Ca₅Ga₂ (C2/c), Nᵢ
functional: r2SCAN
change in total magnetic moment of the cell on adding one N atom: 2.71 Bohr magnetons

Ca₄Ga (Pbcm), Nᵢ
functional: r2SCAN
change in total magnetic moment of the cell on adding one N atom: -2.62 Bohr magnetons